Simulation summary

1. Hf1 Ir2 Y1 (P4/mmm): PET-OMAD-S (machine-learned potential) (remark: without LO-TO splitting) highest optical phonon frequency at Γ 194 cm^-1
2. MoPt2Si3 (Pmc21), Ir substituting for Pt (10-fold site), 1 in 8: DFT (PBEsol) density of states within about 0.4 eV of the Fermi energy 0.195 states/eV per atom
3. rock-salt HfC (Fm-3m), Pd substituting for Hf, 25% Pd: hybrid DFT (HSE06) density of states within about 0.4 eV of the Fermi energy 0.285 states/eV per atom
4. ZrSeTe (Cm), Sb substituting for Te (site 1 of 4), 1 in 12: PET-OMat-S (machine-learned potential) (remark: doubtful: it includes the strain energy of another functional's geometry) substitution energy E_sub 1.45 eV
5. Sr2Pb (Pnma), (110) surface, 9.1 Å film: DFT (PBEsol) calculated VBM–CBM gap 0.00 eV
6. Pd4Au3 (Immm), (010) surface, 9.9 Å film: r²SCAN+D3(BJ)-ATM (remark: doubtful: it includes the strain energy of another functional's geometry) specific surface energy 1.78 J/m2
7. Al1 Ru4 Ti5 (P4/mmm), neutral aluminum vacancy defect, 40-atom supercell, elemental reference states: SevenNet-l3i5 (machine-learned potential) E_f 1.84 eV
8. (010)-oriented Ag2 Se1 Si1 Te2 surface (Cmc21), d_slab = 7.4 Å: DFT (r2SCAN) specific surface energy 0.14 J/m2
9. (10-10)-oriented Br6 Cs2 Mn1 Sr1 surface (P-3m1), d_slab = 6.7 Å: WC net magnetization 0.50 μ_B/atom
10. O4 Pb3 (Pbam), nickel on the lead site (site 1 of 2), substitution level 1/12: HSEsol calculated width of the largest electronic gap close to E_F 1.361 eV, calculated ε(lowest unoccupied) − ε(highest occupied) 1.361 eV; vs observed: undoped O4 Pb3 (P42/mbc): band gap 2.1 eV (diffuse reflectance spectroscopy)
11. Ag1 Au3 Hg4 S3 Se1 (P1): hybrid DFT (HSE06) (remark: doubtful: it includes the strain energy of another functional's geometry) energy of mixing ΔE_mix (reference states: AgAu3Hg4S4 and AgAu3Hg4Se4, both in space group P-1) 1.054 meV atom⁻¹
12. Br6 Cd1 Cs1 Sc1 (P312): DFT (r2SCAN) calculated E_g (direct) 3.467 eV
13. LaPd2Ga (P63/mmc), (11-20) surface, 11.0 Å film: hybrid DFT (HSE06) calculated VBM–CBM gap 0.00 eV
14. MgHfO3 (R-3), (10-11) surface, 4.4 Å film: hybrid DFT (HSE06) mean nearest-neighbor separation 1.968 Å, slab thickness d between the centres of the outermost atoms 2.926 Å, minimum atomic pair distance r_min 1.930 Å
15. (101)-oriented Au4 Pt1 surface (I4/m), d_slab = 3.4 Å: DFT (r2SCAN) specific surface energy 1.24 J/m2
16. Mo1 S2 Se2 W1 (Pmc21), two-dimensional crystal, thickness 1 layer: DFT-LDA (remark: doubtful: it includes the strain energy of another functional's geometry) formation energy -0.83 eV atom⁻¹